{"formula": "BaCoNpO6", "sg": "P312", "xc": "r2SCAN+U", "magnitude of C_Q(O) [MHz]": 3.36, "position of the highest-frequency peak in the oxygen NQR spectrum [MHz]": 0.917}
{"formula": "Ni2TeS", "sg": "I-42d", "xc": "r2SCAN meta-GGA", "heat of formation [eV/atom]": -0.26}